Compound  Space group  Method  Elastic Debye temperature θD [K]
Zn2Hg2SeTe3  Pmm2  LDA  178.9
Sc2Se2Te  Immm  LDA  294.4
NiNbTe  P3m1  r2SCAN+rVV10  253.7
cesium lithium cadmium selenide CsLiCdSe2  I-4m2  PBEsol  191.1
AlB2P2Sb  P3m1  PBEsol  563.7
Zn7Se6Te  R3m  PBEsol  265.0
strontium hafnium sulfide Sr2HfS4  I4/mmm  PBEsol  300.9
In3PAs2  Cmc2_1  PBEsol  249.5
InGa3SbAs3  Pm  PET-OMat-S (machine-learned potential)  259.0
Sc2SbTe  P4/mmm  PBEsol  300.0
α-BiB3O6  C2  r²SCAN  373.8
GaBAsSb  Pmm2  PET-MAD-S 1.6 (machine-learned potential)  373.9
K2PdS3  C2/m  PBEsol  251.8
intermetallic RuCuAl  Cmcm  HSE06  389.8
Pt2Pd2Zn  Immm  PBEsol  276.8
intermetallic Ta5Mo3  Cmmm  PBEsol  297.3
ScNi2B2  C2/c  PBEsol  490.2
intermetallic V2Ru  I4/mmm  PBEsol  517.6
Ba2CaB2Se6  C2/m  PBEsol  190.2
intermetallic TiRhCu2  I4/mmm  PBEsol  393.7
Pb2H2O2ClBr  P3m1  PBEsol  177.2
calcium lead selenide CaPbSe2  R-3m  PBEsol  242.8
strontium platinum tungsten oxide SrPtWO6  P312  PBEsol  316.4
indium gallium nitride InGa4N5  I-4m2  PBEsol  544.3